When a freestanding 1.77-nm-thick (10-10)-oriented thin film of tungsten carbide (P-6m2, #187) (14-atomic-layer film with inequivalent surfaces, C termination on top, at 300 K, current parallel to [0001], atomic-sphere projection) is calculated with r2SCAN (remark: magnetic here, unlike the bulk, perhaps spuriously; functionals differ widely on its moments; another spin state competes), the share of the ballistic conductance (layer 1 from the top, C) is 6.9 %, the share of the ballistic conductance (layer 2 from the top, W) is 9.8 %, the share of the ballistic conductance (layer 3 from the top, C) is 1.8 %, the share of the ballistic conductance (layer 4 from the top, W) is 6.5 %, the share of the ballistic conductance (layer 5 from the top, C) is 1.1 % and the share of the ballistic conductance (layer 6 from the top, W) is 5.4 %.
When the aqueous cleavage of the B-N bond of B(OH)2-NHB(NH2)2 (a cluster model of boron nitride) by HF with H3O⁺ (3 additional explicit water molecules, 1 M preassociated etchant, associative pathway) is calculated with ωB97M-V/SMD//B3LYP-D4 (remark: this method missed its lab check), the Gibbs energy of the reactant complex relative to the separated reactants (25 °C) is -21.4 kJ/mol, the Gibbs energy of the first transition state relative to the separated reactants (B-F forms and H transfer, 25 °C) is 17.4 kJ/mol, the Gibbs energy of the first intermediate relative to the separated reactants (adduct, 25 °C) is -4.0 kJ/mol, the Gibbs energy of the second transition state relative to the separated reactants (H transfer, 25 °C) is 8.3 kJ/mol, the Gibbs energy of the second intermediate relative to the separated reactants (adduct, 25 °C) is -26.5 kJ/mol and the Gibbs energy of the third transition state relative to the separated reactants (B-N breaks, 25 °C) is -25.8 kJ/mol.